First-principles data

Crystal & Symmetry & Case & Functional & Remark & Highest Γ-point phonon frequency [cm-1] & experiment \\
\hline
InGa₅Al₂Sb₈ & R3m & - & r²SCAN & without LO-TO splitting & 326 & - \\
Nb₂Ni & I4/mcm & ε_biax = +1.6% in the (100) plane & HSE & without LO-TO splitting & 315 & - \\
Hg₃ZnTe₄ & Amm2 & under 1 GPa & r²SCAN & without LO-TO splitting & 165 & - \\
Ag2CaPbCl6 & R3 & - & r²SCAN & without LO-TO splitting & 230 & - \\
TiGe & Immm & - & r²SCAN & without LO-TO splitting & 297 & - \\
ZrPt₈ & I4/mmm & - & GGA-PBEsol & without LO-TO splitting & 213 & - \\
HZnOF & Pnma & - & GGA-PBEsol & without LO-TO splitting & 3419 & - \\
AgCdIrH6 & F-43m & - & N12 & without LO-TO splitting & 2066 & - \\
Os₄Al₃Si & P4/mmm & constrained to the Fe₄Al₃Si lattice & HSE & doubtful: a control may not isolate what it is meant to, or may not be quite as described; without LO-TO splitting & 488 & - \\
SrHfO₃ & Cmcm & ε_biax = +1.5% in the (010) plane & GGA-PBEsol & without LO-TO splitting & 796 & - \\
Ag4Al3 & Immm & -2% biaxial strain in the (001) plane & PET-MAD-S 1.6 (machine-learned potential) & without LO-TO splitting & 282 & - \\
SiTe2 & Ibam & -1.5% biaxial strain in the (001) plane & r2SCAN+D3(BJ) & without LO-TO splitting & 413 & - \\
Cu₂TeF₆ & P3̄1m & - & LDA+U & without LO-TO splitting & 401 & - \\
Hf₂NbRh₆Zn₃ & Immm & - & MACE-MPA-0 (machine-learned potential) & without LO-TO splitting & 204 & - \\
MgCdZnO3 & P3m1 & - & MACE-MPA-0 (machine-learned potential) & without LO-TO splitting & 563 & - \\
La₂GaTe & P4/mmm & - & GGA-PBEsol & without LO-TO splitting & 164 & - \\
Ti₂Pt₂S₃Se₅ & Pm & ε_[001] = +2.25%, uniaxial & rVV10 & without LO-TO splitting & 313 & - \\
SrTiF₆ & R3̄m & - & LDA+U & without LO-TO splitting & 633 & - \\
CdSe & Fm3̄m & ε_biax = +2.4% in the (110) plane & vdW-DF-cx & without LO-TO splitting & 107 & unstrained CdSe (wurtzite, P63mc): zone-centre TO phonon 166 cm⁻¹ (single crystal, A1) \\
TiTa3Nb4 & P4/mmm & - & PET-OMat-S (machine-learned potential) & without LO-TO splitting & 200 & - \\
Cr₈N & Fm3̄m & - & HSE & without LO-TO splitting & 676 & - \\
Ba₄PBiO & I4mm & +1.5% [100]/[001] shear strain & HSE & without LO-TO splitting & 285 & - \\
YZr2N3 & I4/mmm & -1% biaxial strain in the (001) plane & GGA-PBEsol & without LO-TO splitting & 510 & - \\
LuCoC₂ & Amm2 & +1.5% [001]/[010] shear strain & HSE & doubtful: the differences between the cells may be largely numerical noise or rounding; without LO-TO splitting & 1384 & - \\